Simulation summary

According to DFT-r2SCAN, InSb (F-43m) with Si on 3.12% of the Sb sites (4.5×10²⁰ cm⁻³) (periodic array of neutral dopants, at the undoped r2SCAN+rVV10 lattice, no spin-orbit coupling) (remark: the same calculation in HSE06 missed its lab check) has a theoretical change in the band gap on doping (between the host-like band edges) of 0.001 eV.

At the LAK on r2SCAN geometries level, Zn-substituted GaSb (F-43m, Ga-site dopant fraction 6.25%, dopant concentration 1.1×10²¹ cm⁻³) (periodic array of neutral dopants, at the undoped r2SCAN+rVV10 lattice, no spin-orbit coupling) (remark: the same calculation in HSE06 missed its lab check) shows a theoretical change in the band gap on doping (between the host-like band edges) of -0.004 eV.